First-principles data

GGA-PBEsol predicts that hexagonal Mg3BN3 (magnesium boron nitride) in P63/m, hexagonal has a single-crystal elastic constant C13 of 91.41 GPa, a single-crystal elastic constant C33 of 194.3 GPa, a single-crystal elastic constant C44 of 92.40 GPa, a polycrystalline Poisson's ratio ν (Hill average) of 0.230, a longitudinal sound speed in the polycrystalline material of 9.407 km s⁻¹ and an aggregate shear-wave velocity VS of 5.573 km s⁻¹.
GGA-PBEsol gives Ir2CuZn in P4mm a single-crystal elastic constant C13 of 179.6 GPa, a single-crystal elastic constant C33 of 229.0 GPa, a single-crystal elastic constant C44 of 118.7 GPa, a polycrystalline Poisson's ratio ν (Hill average) of 0.301, a longitudinal sound speed in the polycrystalline material of 4.703 km s⁻¹ and an aggregate shear-wave velocity VS of 2.508 km s⁻¹.
GGA-PBEsol gives tetragonal BeHgS2 in P-4m2, tetragonal a single-crystal elastic constant C13 of 65.05 GPa, a single-crystal elastic constant C33 of 119.8 GPa, a single-crystal elastic constant C44 of 39.61 GPa, a polycrystalline Poisson's ratio ν (Hill average) of 0.322, a longitudinal sound speed in the polycrystalline material of 4.443 km s⁻¹ and an aggregate shear-wave velocity VS of 2.275 km s⁻¹.
r²SCAN predicts that tetragonal AuTi3 in P4/mmm, tetragonal has a single-crystal elastic constant C13 of 121.7 GPa, a single-crystal elastic constant C33 of 155.4 GPa, a single-crystal elastic constant C44 of 89.24 GPa, a polycrystalline Poisson's ratio ν (Hill average) of 0.330, a longitudinal sound speed in the polycrystalline material of 4.928 km s⁻¹ and an aggregate shear-wave velocity VS of 2.482 km s⁻¹.
GGA-PBEsol gives HfTiMoZn in P4mm a single-crystal elastic constant C13 of 101.5 GPa, a single-crystal elastic constant C33 of 175.0 GPa, a single-crystal elastic constant C44 of 36.69 GPa, a Drude ħω_p (rms average over x, y and z) of 4.594 eV, an ab-plane unscreened plasma frequency of 4.963 eV and a Drude plasma energy ħω_p along the c axis of 3.749 eV.
GGA-PBEsol gives trigonal Hg2Mg3S6Zn in P3m1, trigonal a single-crystal elastic constant C13 of 45.03 GPa, a single-crystal elastic constant C33 of 95.30 GPa, a single-crystal elastic constant C44 of 15.74 GPa, a polycrystalline Poisson's ratio ν (Hill average) of 0.366, a longitudinal sound speed in the polycrystalline material of 4.365 km s⁻¹ and an aggregate shear-wave velocity VS of 2.006 km s⁻¹.
GGA-PBEsol predicts that rhombohedral Al3GaInN5 in R3m, rhombohedral has a single-crystal elastic constant C13 of 86.51 GPa, a single-crystal elastic constant C33 of 395.8 GPa, a single-crystal elastic constant C44 of 76.87 GPa, a polycrystalline Poisson's ratio ν (Hill average) of 0.278, a Vickers hardness HV from an empirical formula of 14.27 GPa and a longitudinal sound speed in the polycrystalline material of 7.997 km s⁻¹.
GGA-PBEsol gives tetragonal LiN2P in I-42d, tetragonal a single-crystal elastic constant C13 of 118.3 GPa, a single-crystal elastic constant C33 of 204.0 GPa, a single-crystal elastic constant C44 of 153.9 GPa, a polycrystalline Poisson's ratio ν (Hill average) of 0.214, a longitudinal sound speed in the polycrystalline material of 9.605 km s⁻¹ and an aggregate shear-wave velocity VS of 5.794 km s⁻¹.
GGA-PBEsol predicts that tetragonal HgNa2Se4Si in I-42m, tetragonal has a single-crystal elastic constant C13 of 14.64 GPa, a single-crystal elastic constant C33 of 80.10 GPa, a single-crystal elastic constant C44 of 9.36 GPa, a polycrystalline Poisson's ratio ν (Hill average) of 0.318, a longitudinal sound speed in the polycrystalline material of 2.939 km s⁻¹ and an aggregate shear-wave velocity VS of 1.518 km s⁻¹.
rev-vdW-DF2 gives trigonal AlPSeSi in P3m1, trigonal a single-crystal elastic constant C13 of 11.91 GPa, a single-crystal elastic constant C33 of 29.99 GPa, a single-crystal elastic constant C44 of 8.13 GPa and a polycrystalline Poisson's ratio ν (Hill average) of 0.246.
GGA-PBEsol predicts that Hf2ZrRh in P4/mmm has a single-crystal elastic constant C13 of 99.20 GPa, a single-crystal elastic constant C33 of 176.6 GPa, a single-crystal elastic constant C44 of 74.81 GPa, a polycrystalline Poisson's ratio ν (Hill average) of 0.320, a longitudinal sound speed in the polycrystalline material of 4.176 km s⁻¹ and an aggregate shear-wave velocity VS of 2.150 km s⁻¹.
GGA-PBEsol gives rhombohedral Ag2CuSr in R3m, rhombohedral a single-crystal elastic constant C13 of 26.79 GPa, a single-crystal elastic constant C33 of 60.08 GPa, a single-crystal elastic constant C44 of 16.27 GPa, a Drude ħω_p (rms average over x, y and z) of 5.440 eV, an ab-plane unscreened plasma frequency of 5.986 eV and a Drude plasma energy ħω_p along the c axis of 4.139 eV.
BEEF-vdW predicts that hexagonal CsCuTe in P63/mmc, hexagonal has a single-crystal elastic constant C13 of 8.30 GPa, a single-crystal elastic constant C33 of 37.24 GPa, a single-crystal elastic constant C44 of 11.43 GPa, a polycrystalline Poisson's ratio ν (Hill average) of 0.235, a longitudinal sound speed in the polycrystalline material of 2.960 km s⁻¹ and an aggregate shear-wave velocity VS of 1.741 km s⁻¹.
GGA-PBEsol gives tetragonal AlMo in P4/nmm, tetragonal a single-crystal elastic constant C13 of 131.6 GPa, a single-crystal elastic constant C33 of 260.3 GPa, a single-crystal elastic constant C44 of 130.4 GPa, a polycrystalline Poisson's ratio ν (Hill average) of 0.252, a longitudinal sound speed in the polycrystalline material of 6.843 km s⁻¹ and an aggregate shear-wave velocity VS of 3.939 km s⁻¹.
GGA-PBEsol gives InGaY2N4 in R3m a single-crystal elastic constant C13 of 82.18 GPa, a single-crystal elastic constant C33 of 240.8 GPa, a single-crystal elastic constant C44 of 19.04 GPa, a polycrystalline Poisson's ratio ν (Hill average) of 0.375, a longitudinal sound speed in the polycrystalline material of 5.580 km s⁻¹ and an aggregate shear-wave velocity VS of 2.498 km s⁻¹.
GGA-PBEsol predicts that tetragonal CuNbRu in I4mm, tetragonal has a single-crystal elastic constant C13 of 158.6 GPa, a single-crystal elastic constant C33 of 364.0 GPa, a single-crystal elastic constant C44 of 79.43 GPa, a Drude ħω_p (rms average over x, y and z) of 3.114 eV, an ab-plane unscreened plasma frequency of 2.998 eV and a Drude plasma energy ħω_p along the c axis of 3.332 eV.